Calculated properties

Crystal; Space group; System; Functional; Result
FePI; Pmn21; neutral Cu interstitial, 24-atom cell, from the pure elements; SevenNet-0 (machine-learned potential); defect formation enthalpy ΔH_f 1.07 eV
Ge3Si3N8; P-6; -; vdW-DF-cx; "calculated largest energy gap near the Fermi level 3.028 eV; calculated HOMO-LUMO energy gap ΔE_HL 3.028 eV"